Relaxed structures from a DFT study of As on Si's site next to interstitial Si in Si (Fd-3m)

They can include metastable forms and reference structures, such as a clean host or a free molecule. Learned potentials proposed many of the starting structures, and made any amorphous part.

A periodic cell (AsSi216, net moment 1 μB), relaxed in HSE06:
217
Lattice="16.3327 0 0 0 0 16.3327 0 -16.3327 0" pbc="T T T"
Si 8.898 -12.944 0.63
Si 0.685 -15.655 0.675
Si 6.133 -15.664 0.663
Si 11.582 -15.661 0.668
Si 3.41 -12.938 0.671
Si 14.282 -12.931 0.673
Si 0.675 -10.208 0.679
Si 6.136 -10.216 0.676
Si 11.567 -10.208 0.685
Si 3.409 -7.496 0.69
Si 8.85 -7.491 0.683
Si 14.29 -7.484 0.691
Si 0.686 -4.766 0.687
Si 6.132 -4.773 0.68
Si 11.571 -4.766 0.681
Si 3.416 -2.063 0.658
Si 8.851 -2.048 0.674
Si 14.3 -2.045 0.676
Si 4.773 -14.307 2.02
Si 10.228 -14.3 2.025
Si 15.641 -14.294 2.028
Si 2.04 -11.578 2.025
Si 7.569 -11.57 1.966
Si 12.93 -11.569 2.042
Si 10.21 -8.848 2.047
Si 15.653 -8.849 2.049
Si 2.045 -6.134 2.047
Si 7.485 -6.137 2.043
Si 12.929 -6.124 2.048
Si 4.768 -3.417 2.035
Si 10.208 -3.409 2.039
Si 15.655 -3.407 2.044
Si 2.044 -0.727 1.994
Si 7.492 -0.688 2.034
Si 12.938 -0.688 2.034
Si 4.769 -8.868 2.053
Si 3.4 -15.718 3.337
Si 6.249 -12.964 3.279
Si 8.876 -15.67 3.384
Si 14.29 -15.655 3.399
Si 0.657 -12.916 3.378
Si 11.57 -12.932 3.399
Si 3.4 -10.246 3.403
Si 8.851 -10.21 3.401
Si 14.287 -10.207 3.407
Si 0.692 -7.501 3.413
Si 6.127 -7.498 3.409
Si 11.569 -7.487 3.405
Si 3.406 -4.772 3.404
Si 8.849 -4.776 3.398
Si 14.299 -4.77 3.404
Si 6.133 -2.059 3.39
Si 11.582 -2.054 3.393
Si 0.685 -2.047 3.399
Si 1.944 -14.417 4.637
Si 4.9 -11.622 4.597
Si 7.524 -14.314 4.741
Si 4.773 -0.702 4.747
Si 12.928 -14.294 4.76
Si 10.209 -11.572 4.762
Si 15.641 -11.571 4.774
Si 2.059 -8.861 4.781
Si 7.477 -8.863 4.774
Si 12.927 -8.844 4.771
Si 4.765 -6.134 4.768
Si 10.204 -6.132 4.767
Si 15.657 -6.131 4.768
Si 2.043 -3.409 4.761
Si 7.493 -3.416 4.759
Si 12.932 -3.415 4.763
Si 10.228 -0.697 4.755
Si 15.641 -0.694 4.76
Si 3.817 -13.495 5.56
Si 6.249 -15.775 6.09
Si 0.657 -15.676 6.138
Si 11.57 -15.655 6.122
Si 8.847 -12.934 6.12
Si 14.277 -12.927 6.127
Si 6.086 -10.231 6.129
Si 11.563 -10.207 6.127
Si 0.594 -10.126 6.121
Si 3.399 -7.481 6.141
Si 8.84 -7.492 6.124
Si 14.26 -7.452 6.131
Si 0.678 -4.762 6.128
Si 6.127 -4.77 6.124
Si 11.57 -4.774 6.121
Si 3.41 -2.051 6.117
Si 8.898 -2.092 6.11
Si 14.282 -2.049 6.123
As 3.752 -11.893 7.162
Si 4.901 -14.458 7.433
Si 10.209 -14.293 7.482
Si 15.641 -14.281 7.484
Si 7.473 -11.577 7.478
Si 12.923 -11.563 7.491
Si 4.728 -8.846 7.519
Si 10.198 -8.849 7.489
Si 15.599 -8.788 7.505
Si 2.035 -6.116 7.496
Si 7.485 -6.128 7.489
Si 12.912 -6.111 7.496
Si 4.768 -3.406 7.484
Si 10.232 -3.426 7.489
Si 15.646 -3.402 7.486
Si 7.57 -0.756 7.484
Si 2.04 -0.697 7.476
Si 12.93 -0.679 7.485
Si 1.698 -11.21 7.844
Si 3.4 -15.651 8.809
Si 8.851 -15.653 8.844
Si 14.287 -15.647 8.847
Si 6.086 -12.926 8.824
Si 11.563 -12.928 8.848
Si 8.83 -10.212 8.843
Si 11.557 -7.484 8.85
Si 8.848 -4.766 8.846
Si 0.675 -2.042 8.846
Si 6.136 -2.046 8.838
Si 11.567 -2.037 8.846
Si 0.594 -12.933 8.928
Si 14.275 -10.197 8.857
Si 6.115 -7.478 8.852
Si 0.656 -7.445 8.87
Si 3.402 -4.757 8.851
Si 14.274 -4.747 8.853
Si 3.316 -9.995 9.059
Si 2.059 -14.273 10.193
Si 7.477 -14.281 10.191
Si 12.927 -14.283 10.211
Si 10.198 -11.566 10.205
Si 4.728 -11.536 10.208
Si 7.475 -8.845 10.209
Si 12.917 -8.838 10.217
Si 4.761 -6.11 10.22
Si 10.202 -6.123 10.213
Si 15.63 -6.094 10.223
Si 2.04 -3.396 10.21
Si 7.489 -3.402 10.208
Si 12.922 -3.388 10.214
Si 4.769 -0.669 10.187
Si 10.21 -0.675 10.207
Si 15.654 -0.673 10.205
Si 15.599 -11.549 10.266
Si 1.981 -8.677 10.377
Si 0.692 -15.642 11.554
Si 6.127 -15.645 11.556
Si 11.569 -15.649 11.568
Si 3.399 -12.913 11.573
Si 8.84 -12.93 11.562
Si 14.26 -12.923 11.602
Si 0.656 -10.184 11.609
Si 6.115 -10.202 11.576
Si 11.557 -10.204 11.57
Si 8.84 -7.486 11.569
Si 14.282 -7.477 11.577
Si 6.13 -4.756 11.572
Si 11.565 -4.759 11.57
Si 0.676 -4.745 11.581
Si 3.409 -2.032 11.558
Si 8.85 -2.039 11.563
Si 14.29 -2.03 11.57
Si 3.41 -7.388 11.666
Si 4.765 -14.286 12.92
Si 10.204 -14.288 12.922
Si 15.657 -14.286 12.924
Si 2.035 -11.558 12.938
Si 7.485 -11.565 12.927
Si 12.912 -11.558 12.943
Si 4.761 -8.834 12.945
Si 10.202 -8.842 12.931
Si 7.484 -6.123 12.931
Si 12.924 -6.118 12.936
Si 4.765 -3.395 12.927
Si 10.206 -3.399 12.93
Si 15.647 -3.389 12.935
Si 2.045 -0.674 12.921
Si 7.485 -0.679 12.918
Si 12.929 -0.674 12.93
Si 15.63 -8.831 12.96
Si 2.029 -6.065 12.99
Si 3.406 -15.65 14.283
Si 8.849 -15.656 14.279
Si 14.299 -15.651 14.284
Si 0.678 -12.927 14.292
Si 6.127 -12.93 14.284
Si 11.571 -12.933 14.281
Si 3.402 -10.203 14.297
Si 8.848 -10.208 14.289
Si 14.274 -10.202 14.308
Si 0.676 -7.474 14.309
Si 6.13 -7.482 14.298
Si 11.565 -7.484 14.295
Si 8.848 -4.764 14.29
Si 14.291 -4.76 14.294
Si 3.41 -4.735 14.319
Si 0.686 -2.034 14.289
Si 6.132 -2.042 14.281
Si 11.571 -2.041 14.288
Si 2.043 -14.293 15.645
Si 7.493 -14.295 15.638
Si 12.932 -14.292 15.639
Si 4.768 -11.57 15.648
Si 10.232 -11.566 15.628
Si 7.486 -3.406 15.648
Si 4.768 -0.686 15.637
Si 10.208 -0.682 15.646
Si 15.655 -0.678 15.648
Si 15.646 -11.568 15.652
Si 2.04 -8.845 15.659
Si 7.489 -8.846 15.652
Si 12.922 -8.84 15.666
Si 4.765 -6.127 15.659
Si 10.206 -6.125 15.655
Si 15.647 -6.119 15.666
Si 2.039 -3.398 15.656
Si 12.93 -3.401 15.653

A periodic cell (AsSi216, charge +1), relaxed in HSE06:
217
Lattice="16.3327 0 0 0 0 16.3327 0 -16.3327 0" pbc="T T T"
Si 0.686 -15.649 0.689
Si 6.136 -15.647 0.692
Si 11.568 -15.65 0.679
Si 3.406 -12.923 0.692
Si 8.846 -12.924 0.675
Si 14.292 -12.922 0.684
Si 0.684 -10.205 0.689
Si 6.126 -10.206 0.682
Si 11.567 -10.201 0.673
Si 3.405 -7.485 0.685
Si 8.847 -7.485 0.68
Si 14.29 -7.505 0.698
Si 0.685 -4.769 0.69
Si 6.127 -4.764 0.683
Si 11.567 -4.769 0.683
Si 3.41 -2.044 0.693
Si 8.848 -2.044 0.678
Si 14.292 -2.046 0.687
Si 4.764 -14.291 2.046
Si 10.202 -14.286 2.033
Si 15.652 -14.286 2.041
Si 2.043 -11.566 2.049
Si 7.485 -11.568 2.041
Si 12.927 -11.556 2.032
Si 4.765 -8.847 2.044
Si 10.207 -8.845 2.039
Si 2.045 -6.127 2.05
Si 7.486 -6.126 2.042
Si 12.929 -6.129 2.043
Si 4.766 -3.408 2.048
Si 10.203 -3.409 2.036
Si 15.653 -3.407 2.044
Si 2.044 -0.681 2.047
Si 7.477 -0.684 2.033
Si 12.927 -0.68 2.038
Si 15.654 -8.853 2.054
Si 3.403 -15.654 3.406
Si 8.814 -15.642 3.37
Si 14.284 -15.645 3.393
Si 0.679 -12.928 3.404
Si 6.119 -12.924 3.402
Si 11.561 -12.913 3.383
Si 3.401 -10.203 3.406
Si 8.844 -10.204 3.4
Si 14.287 -10.208 3.404
Si 0.68 -7.485 3.407
Si 6.124 -7.485 3.403
Si 11.567 -7.487 3.403
Si 3.405 -4.766 3.409
Si 8.845 -4.766 3.401
Si 14.289 -4.766 3.402
Si 0.68 -2.044 3.402
Si 6.122 -2.044 3.404
Si 11.556 -2.04 3.389
Si 12.916 -14.274 4.735
Si 12.915 -3.405 4.748
Si 10.147 -0.687 4.703
Si 15.644 -0.678 4.747
Si 2.044 -14.288 4.761
Si 7.477 -14.286 4.758
Si 4.76 -11.565 4.764
Si 10.203 -11.563 4.759
Si 15.648 -11.566 4.758
Si 2.039 -8.847 4.766
Si 7.483 -8.845 4.763
Si 12.928 -8.847 4.763
Si 4.762 -6.129 4.768
Si 10.206 -6.127 4.762
Si 15.648 -6.125 4.765
Si 2.04 -3.403 4.764
Si 7.48 -3.409 4.759
Si 4.763 -0.681 4.768
Si 11.453 -15.603 6.009
Si 0.671 -15.652 6.109
Si 6.123 -15.65 6.124
Si 3.4 -12.928 6.125
Si 8.827 -12.913 6.117
Si 14.279 -12.923 6.108
Si 0.676 -10.209 6.122
Si 6.116 -10.201 6.123
Si 11.566 -10.207 6.122
Si 3.397 -7.487 6.126
Si 8.847 -7.487 6.123
Si 14.291 -7.489 6.123
Si 0.679 -4.758 6.122
Si 6.127 -4.769 6.123
Si 11.565 -4.764 6.121
Si 3.406 -2.053 6.13
Si 8.833 -2.04 6.113
Si 14.247 -2.007 6.097
Si 12.785 -0.608 7.342
Si 4.771 -14.28 7.483
Si 10.179 -14.274 7.472
Si 15.655 -14.277 7.454
Si 2.038 -11.568 7.483
Si 7.476 -11.556 7.483
Si 12.927 -11.568 7.483
Si 4.758 -8.847 7.488
Si 10.207 -8.847 7.484
Si 15.651 -8.849 7.485
Si 2.039 -6.126 7.487
Si 7.487 -6.129 7.486
Si 12.924 -6.134 7.48
Si 4.773 -3.411 7.49
Si 10.192 -3.405 7.471
Si 15.597 -3.382 7.479
Si 7.482 -0.68 7.483
Si 2.067 -0.637 7.475
Si 14.131 -15.558 8.687
Si 8.837 -15.645 8.84
Si 0.668 -12.926 8.842
Si 6.127 -12.922 8.848
Si 11.552 -12.923 8.835
Si 3.401 -10.211 8.849
Si 8.848 -10.208 8.843
Si 14.288 -10.207 8.844
Si 0.684 -7.493 8.844
Si 6.142 -7.505 8.846
Si 11.567 -7.489 8.847
Si 3.457 -4.82 8.843
Si 8.846 -4.766 8.845
Si 14.291 -4.788 8.847
Si 0.852 -2.174 8.77
Si 6.131 -2.046 8.848
Si 11.541 -2.007 8.804
Si 3.431 -15.645 8.858
Si 14.678 -1.418 9.234
Si 2.072 -14.256 10.184
Si 7.485 -14.286 10.208
Si 12.898 -14.277 10.211
Si 4.772 -11.561 10.21
Si 10.202 -11.566 10.204
Si 15.651 -11.563 10.207
Si 2.044 -8.85 10.21
Si 7.498 -8.853 10.21
Si 12.928 -8.849 10.207
Si 4.798 -6.16 10.22
Si 10.209 -6.125 10.204
Si 15.654 -6.144 10.21
Si 2.131 -3.486 10.24
Si 7.488 -3.407 10.209
Si 12.923 -3.382 10.153
Si 4.78 -0.685 10.217
Si 10.191 -0.678 10.2
As 0.044 -1.262 10.933
Si 11.553 -15.652 11.56
Si 6.133 -15.649 11.575
Si 3.42 -12.917 11.581
Si 8.847 -12.928 11.568
Si 14.286 -12.926 11.557
Si 0.682 -10.208 11.571
Si 6.133 -10.205 11.572
Si 11.566 -10.209 11.565
Si 3.411 -7.498 11.574
Si 8.851 -7.485 11.569
Si 14.288 -7.493 11.573
Si 0.685 -4.794 11.574
Si 6.134 -4.769 11.574
Si 11.566 -4.758 11.568
Si 3.423 -2.034 11.589
Si 8.846 -2.044 11.569
Si 0.83 -15.51 11.719
Si 14.215 -2.174 11.741
Si 4.78 -14.287 12.94
Si 10.205 -14.288 12.932
Si 2.045 -11.564 12.934
Si 7.493 -11.566 12.932
Si 12.927 -11.568 12.926
Si 4.771 -8.852 12.937
Si 15.653 -8.85 12.933
Si 10.21 -8.847 12.928
Si 2.052 -6.141 12.941
Si 7.494 -6.127 12.934
Si 12.93 -6.126 12.928
Si 4.778 -3.407 12.941
Si 10.208 -3.403 12.929
Si 7.491 -0.681 12.933
Si 15.628 -14.256 12.961
Si 15.684 -3.486 13.019
Si 2.131 -0.652 13.02
Si 12.919 -0.637 12.955
Si 8.85 -15.654 14.292
Si 14.302 -15.645 14.32
Si 0.693 -12.917 14.309
Si 6.136 -12.923 14.294
Si 11.569 -12.928 14.289
Si 3.41 -10.21 14.299
Si 8.849 -10.203 14.29
Si 14.293 -10.211 14.29
Si 0.685 -7.498 14.299
Si 6.129 -7.485 14.294
Si 11.57 -7.487 14.286
Si 3.407 -4.765 14.296
Si 8.853 -4.766 14.294
Si 14.287 -4.82 14.346
Si 11.574 -2.053 14.294
Si 0.701 -2.034 14.312
Si 6.137 -2.044 14.299
Si 3.472 -15.634 14.361
Si 10.208 -11.565 15.648
Si 12.932 -8.847 15.647
Si 2.051 -14.287 15.668
Si 7.49 -14.291 15.653
Si 12.927 -14.28 15.66
Si 4.769 -11.571 15.658
Si 15.654 -11.561 15.661
Si 2.049 -8.852 15.66
Si 7.488 -8.847 15.654
Si 15.664 -6.16 15.687
Si 4.767 -6.126 15.656
Si 10.212 -6.129 15.65
Si 2.052 -3.407 15.667
Si 7.492 -3.408 15.654
Si 12.934 -3.411 15.662
Si 4.799 -0.69 15.688
Si 10.212 -0.681 15.652
Si 15.661 -0.685 15.669

A periodic cell (AsSi216, charge +2, net moment 1 μB), relaxed in HSE06:
217
Lattice="16.3327 0 0 0 0 16.3327 0 -16.3327 0" pbc="T T T"
Si 0.688 -15.644 0.687
Si 6.118 -15.649 0.673
Si 11.567 -15.647 0.684
Si 3.404 -12.929 0.679
Si 8.843 -12.926 0.678
Si 14.294 -12.923 0.683
Si 0.684 -10.215 0.673
Si 6.125 -10.208 0.68
Si 11.566 -10.205 0.68
Si 3.406 -7.49 0.678
Si 8.845 -7.488 0.682
Si 14.291 -7.49 0.684
Si 0.686 -4.766 0.684
Si 6.127 -4.767 0.68
Si 11.563 -4.77 0.686
Si 3.41 -2.039 0.683
Si 8.842 -2.042 0.684
Si 14.293 -2.04 0.688
Si 4.764 -14.289 2.039
Si 10.202 -14.286 2.038
Si 15.657 -14.283 2.041
Si 2.044 -11.569 2.039
Si 7.485 -11.567 2.041
Si 12.93 -11.559 2.035
Si 15.654 -8.859 2.03
Si 4.766 -8.848 2.041
Si 10.206 -8.846 2.041
Si 2.047 -6.13 2.038
Si 7.487 -6.126 2.041
Si 12.927 -6.13 2.041
Si 4.774 -3.403 2.035
Si 10.203 -3.406 2.041
Si 15.656 -3.403 2.04
Si 2.05 -0.675 2.041
Si 7.473 -0.679 2.03
Si 12.93 -0.677 2.04
Si 3.407 -15.649 3.404
Si 8.826 -15.644 3.383
Si 14.29 -15.644 3.392
Si 0.684 -12.926 3.404
Si 6.122 -12.927 3.399
Si 11.561 -12.912 3.385
Si 3.406 -10.21 3.399
Si 8.845 -10.205 3.4
Si 14.292 -10.207 3.4
Si 0.689 -7.507 3.383
Si 6.127 -7.488 3.4
Si 11.567 -7.488 3.403
Si 3.421 -4.772 3.385
Si 8.845 -4.766 3.403
Si 14.295 -4.768 3.391
Si 0.689 -2.043 3.392
Si 6.126 -2.041 3.4
Si 11.565 -2.038 3.391
Si 12.94 -14.258 4.733
Si 15.643 -6.16 4.729
Si 2.075 -3.393 4.733
Si 12.91 -3.423 4.745
Si 10.173 -0.69 4.729
Si 15.685 -0.647 4.745
Si 2.051 -14.282 4.761
Si 7.479 -14.288 4.761
Si 4.766 -11.567 4.762
Si 10.205 -11.563 4.761
Si 15.655 -11.564 4.76
Si 2.045 -8.854 4.761
Si 12.927 -8.851 4.759
Si 7.487 -8.846 4.762
Si 4.77 -6.128 4.761
Si 10.205 -6.128 4.761
Si 7.482 -3.406 4.759
Si 4.769 -0.678 4.76
Si 11.473 -15.562 6.024
Si 0.771 -4.86 6.024
Si 0.696 -15.637 6.132
Si 6.123 -15.648 6.125
Si 3.408 -12.925 6.126
Si 8.83 -12.914 6.117
Si 14.289 -12.917 6.121
Si 0.685 -10.21 6.125
Si 6.126 -10.207 6.121
Si 11.567 -10.206 6.123
Si 3.419 -7.503 6.117
Si 8.846 -7.486 6.124
Si 14.297 -7.501 6.12
Si 6.127 -4.766 6.123
Si 11.565 -4.768 6.125
Si 3.415 -2.044 6.121
Si 8.832 -2.036 6.12
Si 14.291 -2.042 6.052
Si 15.812 -3.48 7.406
Si 12.853 -0.521 7.406
Si 4.767 -14.285 7.486
Si 10.18 -14.261 7.493
Si 15.667 -14.264 7.477
Si 2.048 -11.566 7.486
Si 7.479 -11.561 7.487
Si 12.929 -11.562 7.484
Si 4.772 -8.854 7.487
Si 15.655 -8.853 7.486
Si 10.204 -8.848 7.484
Si 2.072 -6.153 7.493
Si 7.485 -6.129 7.484
Si 12.914 -6.147 7.467
Si 4.771 -3.404 7.484
Si 10.186 -3.419 7.467
Si 2.069 -0.665 7.477
Si 7.48 -0.678 7.486
Si 14.001 -2.332 8.489
Si 8.835 -15.643 8.842
Si 14.27 -15.591 8.835
Si 6.125 -12.925 8.847
Si 11.563 -12.915 8.843
Si 3.407 -10.208 8.847
Si 8.844 -10.206 8.847
Si 14.293 -10.209 8.848
Si 0.69 -7.498 8.842
Si 6.127 -7.489 8.847
Si 3.418 -4.77 8.843
Si 14.302 -4.82 8.828
Si 0.742 -2.062 8.835
Si 6.124 -2.04 8.848
Si 11.513 -2.031 8.828
Si 3.412 -15.644 8.854
Si 0.689 -12.921 8.854
Si 11.568 -7.497 8.852
Si 8.836 -4.765 8.852
Si 15.644 -0.689 10.142
Si 2.032 -14.301 10.209
Si 7.483 -14.284 10.212
Si 12.922 -14.257 10.222
Si 4.758 -11.575 10.209
Si 10.203 -11.563 10.21
Si 15.656 -11.564 10.21
Si 7.479 -8.854 10.208
Si 12.931 -8.853 10.209
Si 2.048 -8.85 10.212
Si 4.77 -6.13 10.21
Si 10.188 -6.145 10.199
Si 15.678 -6.144 10.229
Si 2.076 -3.411 10.222
Si 7.48 -3.402 10.209
Si 4.769 -0.677 10.21
Si 10.189 -0.655 10.229
Si 12.856 -3.477 10.293
Si 0.667 -15.666 11.574
Si 6.126 -15.648 11.571
Si 11.57 -15.634 11.569
Si 3.396 -12.937 11.57
Si 8.847 -12.928 11.57
Si 14.297 -12.915 11.58
Si 0.685 -10.207 11.571
Si 6.119 -10.214 11.57
Si 11.568 -10.208 11.572
Si 3.405 -7.485 11.57
Si 8.835 -7.497 11.574
Si 14.291 -7.498 11.572
Si 0.699 -4.763 11.569
Si 6.125 -4.765 11.572
Si 3.418 -2.036 11.58
Si 8.835 -2.042 11.572
Si 11.497 -4.836 11.654
As 14.286 -2.046 11.656
Si 4.763 -14.289 12.93
Si 10.205 -14.284 12.942
Si 15.655 -14.285 12.928
Si 2.044 -11.57 12.93
Si 7.484 -11.569 12.931
Si 12.929 -11.562 12.937
Si 10.205 -8.851 12.931
Si 15.658 -8.85 12.935
Si 4.764 -8.849 12.931
Si 2.049 -6.128 12.942
Si 7.482 -6.128 12.931
Si 4.771 -3.404 12.937
Si 2.048 -0.678 12.928
Si 7.483 -0.675 12.935
Si 12.94 -6.155 12.955
Si 10.178 -3.392 12.955
Si 15.708 -3.447 13.01
Si 12.886 -0.624 13.01
Si 3.403 -15.648 14.29
Si 8.844 -15.65 14.294
Si 14.313 -15.627 14.319
Si 0.685 -12.93 14.29
Si 6.123 -12.929 14.29
Si 11.569 -12.923 14.296
Si 3.404 -10.21 14.29
Si 8.844 -10.209 14.292
Si 14.292 -10.206 14.295
Si 0.683 -7.489 14.294
Si 6.124 -7.489 14.292
Si 11.562 -7.501 14.305
Si 3.41 -4.763 14.296
Si 8.832 -4.771 14.305
Si 14.277 -4.779 14.318
Si 11.554 -2.056 14.318
Si 0.706 -2.019 14.319
Si 6.127 -2.04 14.295
Si 15.654 -11.572 15.648
Si 4.761 -0.679 15.648
Si 2.044 -14.289 15.651
Si 7.482 -14.288 15.652
Si 12.924 -14.279 15.663
Si 4.765 -11.568 15.652
Si 10.205 -11.566 15.654
Si 2.045 -8.851 15.652
Si 12.931 -8.852 15.658
Si 7.485 -8.848 15.653
Si 4.767 -6.128 15.654
Si 10.205 -6.128 15.655
Si 15.661 -6.134 15.663
Si 2.054 -3.409 15.663
Si 7.481 -3.401 15.658
Si 12.929 -3.404 15.672
Si 10.199 -0.672 15.663
Si 15.657 -0.676 15.67

A periodic cell (AsSi216, charge +3), relaxed in HSE06:
217
Lattice="16.3327 0 0 0 0 16.3327 0 -16.3327 0" pbc="T T T"
Si 0.679 -15.65 0.689
Si 11.567 -15.652 0.683
Si 6.129 -15.648 0.685
Si 3.406 -12.925 0.684
Si 8.849 -12.927 0.682
Si 14.29 -12.927 0.684
Si 0.68 -10.205 0.683
Si 6.127 -10.206 0.682
Si 11.568 -10.207 0.682
Si 3.402 -7.491 0.686
Si 8.848 -7.487 0.682
Si 14.289 -7.487 0.682
Si 0.676 -4.77 0.685
Si 6.128 -4.767 0.687
Si 11.567 -4.768 0.684
Si 3.404 -2.043 0.689
Si 8.855 -2.042 0.689
Si 14.286 -2.047 0.685
Si 4.766 -14.288 2.04
Si 10.21 -14.288 2.038
Si 15.649 -14.287 2.043
Si 2.042 -11.566 2.041
Si 7.489 -11.566 2.04
Si 12.929 -11.566 2.042
Si 4.768 -8.847 2.042
Si 10.208 -8.847 2.042
Si 15.651 -8.847 2.042
Si 2.042 -6.128 2.042
Si 7.489 -6.128 2.044
Si 12.929 -6.128 2.041
Si 4.766 -3.406 2.043
Si 10.21 -3.406 2.045
Si 15.649 -3.407 2.04
Si 2.041 -0.681 2.042
Si 7.488 -0.681 2.042
Si 12.927 -0.681 2.042
Si 3.404 -15.651 3.395
Si 8.855 -15.652 3.394
Si 14.286 -15.647 3.398
Si 0.677 -12.924 3.398
Si 6.128 -12.927 3.396
Si 11.567 -12.926 3.399
Si 3.402 -10.203 3.397
Si 8.848 -10.206 3.401
Si 14.289 -10.207 3.401
Si 0.68 -7.489 3.4
Si 6.127 -7.488 3.401
Si 11.568 -7.487 3.401
Si 3.406 -4.769 3.399
Si 8.849 -4.767 3.402
Si 14.29 -4.767 3.399
Si 0.679 -2.044 3.394
Si 6.129 -2.046 3.398
Si 11.567 -2.042 3.4
Si 2.048 -14.283 4.748
Si 7.503 -14.281 4.746
Si 4.774 -11.555 4.75
Si 4.768 -0.676 4.749
Si 15.647 -0.686 4.748
Si 12.925 -14.29 4.757
Si 10.21 -11.565 4.76
Si 15.651 -11.566 4.761
Si 2.042 -8.846 4.76
Si 7.489 -8.845 4.76
Si 12.929 -8.847 4.76
Si 4.764 -6.13 4.759
Si 10.207 -6.128 4.761
Si 15.646 -6.132 4.756
Si 2.035 -3.407 4.751
Si 7.487 -3.406 4.759
Si 12.921 -3.411 4.753
Si 10.206 -0.683 4.759
Si 6.156 -15.665 6.092
Si 0.659 -15.629 6.095
Si 11.559 -15.644 6.115
Si 3.394 -12.905 6.099
Si 8.851 -12.925 6.12
Si 14.275 -12.92 6.115
Si 0.677 -10.203 6.118
Si 6.128 -10.202 6.121
Si 11.567 -10.204 6.121
Si 3.406 -7.489 6.12
Si 8.849 -7.487 6.122
Si 14.29 -7.489 6.121
Si 0.689 -4.779 6.11
Si 6.133 -4.776 6.113
Si 11.567 -4.768 6.121
Si 3.422 -2.062 6.099
Si 8.848 -2.048 6.118
Si 14.276 -2.036 6.101
Si 4.865 -14.203 7.398
Si 15.594 -3.453 7.436
Si 2.047 -0.667 7.42
Si 10.204 -14.288 7.482
Si 15.649 -14.278 7.472
Si 2.048 -11.554 7.478
Si 7.503 -11.551 7.476
Si 12.925 -11.563 7.484
Si 4.766 -8.846 7.482
Si 10.21 -8.844 7.482
Si 15.649 -8.848 7.482
Si 2.035 -6.138 7.481
Si 7.487 -6.13 7.483
Si 12.921 -6.136 7.477
Si 4.766 -3.419 7.47
Si 10.202 -3.411 7.478
Si 7.498 -0.677 7.48
Si 12.903 -0.701 7.467
Si 3.48 -15.554 8.749
Si 8.85 -15.651 8.845
Si 14.212 -15.598 8.792
Si 0.659 -12.901 8.824
Si 11.559 -12.921 8.838
Si 3.404 -10.2 8.845
Si 8.855 -10.199 8.846
Si 14.286 -10.203 8.842
Si 0.679 -7.494 8.845
Si 6.129 -7.491 8.842
Si 11.567 -7.489 8.846
Si 3.422 -4.789 8.827
Si 8.848 -4.771 8.841
Si 0.669 -2.104 8.785
Si 6.143 -2.073 8.816
Si 11.549 -2.045 8.844
Si 6.156 -12.897 8.859
Si 14.276 -4.787 8.853
Si 7.498 -14.286 10.204
Si 12.903 -14.273 10.229
Si 2.047 -14.225 10.194
Si 4.768 -11.554 10.203
Si 10.206 -11.565 10.21
Si 15.647 -11.553 10.213
Si 2.041 -8.847 10.208
Si 7.488 -8.847 10.208
Si 12.927 -8.847 10.208
Si 4.768 -6.14 10.213
Si 10.206 -6.129 10.206
Si 15.647 -6.141 10.203
Si 2.047 -3.469 10.222
Si 7.498 -3.408 10.212
Si 12.903 -3.421 10.187
Si 2.233 -0.681 10.208
Si 4.841 -0.68 10.208
Si 10.201 -0.681 10.208
As 15.574 -0.681 10.208
Si 0.669 -15.59 11.631
Si 6.143 -15.621 11.6
Si 11.549 -15.649 11.572
Si 3.422 -12.905 11.589
Si 8.848 -12.923 11.575
Si 14.276 -12.907 11.563
Si 0.679 -10.2 11.571
Si 6.129 -10.203 11.574
Si 11.567 -10.205 11.569
Si 3.404 -7.494 11.57
Si 8.855 -7.495 11.569
Si 14.286 -7.491 11.574
Si 0.659 -4.793 11.592
Si 6.156 -4.797 11.556
Si 11.559 -4.773 11.577
Si 14.212 -2.096 11.623
Si 8.85 -2.043 11.571
Si 3.48 -2.14 11.667
Si 4.766 -14.275 12.946
Si 10.202 -14.283 12.938
Si 2.035 -11.556 12.935
Si 7.487 -11.564 12.933
Si 12.921 -11.558 12.939
Si 10.21 -8.85 12.934
Si 4.766 -8.848 12.934
Si 15.649 -8.846 12.934
Si 2.048 -6.14 12.938
Si 7.503 -6.143 12.94
Si 12.925 -6.131 12.931
Si 10.204 -3.406 12.933
Si 15.649 -3.416 12.943
Si 7.498 -0.684 12.936
Si 12.903 -0.66 12.948
Si 15.594 -14.241 12.98
Si 4.865 -3.491 13.018
Si 2.047 -0.694 12.996
Si 14.276 -15.658 14.315
Si 3.422 -15.632 14.317
Si 8.848 -15.646 14.298
Si 0.689 -12.915 14.306
Si 6.133 -12.918 14.303
Si 11.567 -12.926 14.295
Si 3.406 -10.205 14.296
Si 8.849 -10.207 14.294
Si 14.29 -10.205 14.295
Si 0.676 -7.491 14.298
Si 6.128 -7.492 14.294
Si 11.567 -7.49 14.295
Si 3.394 -4.789 14.317
Si 8.851 -4.769 14.296
Si 14.275 -4.774 14.301
Si 0.659 -2.065 14.321
Si 11.559 -2.05 14.3
Si 6.156 -2.029 14.324
Si 2.035 -14.287 15.665
Si 7.487 -14.288 15.657
Si 12.921 -14.283 15.663
Si 4.764 -11.564 15.657
Si 10.207 -11.566 15.655
Si 15.646 -11.562 15.66
Si 2.042 -8.848 15.655
Si 7.489 -8.849 15.655
Si 12.929 -8.847 15.655
Si 4.774 -6.139 15.666
Si 10.21 -6.129 15.656
Si 15.651 -6.127 15.655
Si 2.048 -3.411 15.668
Si 7.503 -3.412 15.67
Si 12.925 -3.404 15.658
Si 4.768 -0.686 15.667
Si 10.206 -0.679 15.657
Si 15.647 -0.676 15.668
